O vacancy at the 180° domain wall on (100) in polar orthorhombic (Pca2₁) ZrO₂, reversed-tetragonal wall with registered polar layers, Q = 0, defect located at (0.25, 0.25, 0.25) in the non-polar parent's cell, O on a 4-fold site, one defect per 51 Å² of domain wall, DW motion with oxygen crossing the cation layer / r²SCAN+rVV10 (remark: not checked against measurements) / easier-direction activation barrier for a domain-wall step across the defect 0.055 eV / energy barrier for the DW to step through the point defect, hard direction of motion 0.181 eV / overall activation energy for the domain wall to cross the defect, easier direction 0.185 eV / largest overall uphill energy for the domain wall to get past the defect, harder of the two directions 0.189 eV / clean-wall barrier for an equal wall area 0.077 eV
La-for-Hf substitution at the (010)-plane 180° ferroelectric domain wall in o-phase (Pca2_1) HfO₂, in-register polar layers, tetragonal pattern unchanged, biaxial strain -2% normal to the polar axis, defect charge -1, non-polar parent-cell position (0, 0, 0), 1 defect/52 Å² of wall, oxygen not leaving its cation tetrahedron as the wall moves / HSE06 on r²SCAN+rVV10 geometries (remark: not checked against measurements; the wall slides freely from some places; no true barrier, as the top lies below an end in this method; uncorrected for its images' field, which can attract the wall) / easier-direction activation barrier for a domain-wall step across the defect -0.022 eV / energy barrier for the DW to step through the point defect, hard direction of motion 0.657 eV